First-principles data

Formula	Symmetry	System	Method	Remark	Substitution energy [eV]
rhombohedral Al₆Ge₅	R3̄c	Au_Ge center (6-fold site), 1 in 20	r2SCAN	doubtful	-0.16
hexagonal SrGaSi	P6̄m2	Ge_Ga center, 1 in 8	SevenNet-l3i5 (machine-learned potential)	-	0.39
orthorhombic Cu₂SiO₃	Cmc2₁	Ga_Si center, 1 in 6	r2SCAN	-	3.26
orthorhombic NaCaVO₄	Cmcm	W_V center, 1 in 4	PBEsol	doubtful: two programs disagree under PBEsol	2.87
BaCu2Al3	P6/mmm	Li substituting for Cu, 1 in 12	r2SCAN	-	0.02
kesterite copper zinc germanium sulfide	-	Cd_Cu center (site 1 of 2), 1 in 8	PET-MAD-S 1.6 (machine-learned potential)	-	0.12
Zr4S2Se5Te	P3m1	As substituting for S (site 1 of 2), 1 in 6	HSE06+D3(BJ)	-	2.89
tetragonal Ba₂RuRhGe₂	P4̄m2	Pt_Rh center, 1 in 4	PBEsol	-	-0.16
rhombohedral Ag₅Cu₂	R3̄m	Pd_Ag center (site 1 of 3), 1 in 20	GAM	-	-0.37
TiNi2Si6	P-3m1	Sc substituting for Ti, 1 in 4	r2SCAN+SOC	-	-0.29
rhombohedral Pd₃Bi₃Sb	R3̄	Au_Bi center, 1 in 12	PBEsol	-	0.42
tetragonal La₂NiN₂	I4/mmm	C_N center, 1 in 10	r2SCAN+rVV10	-	2.97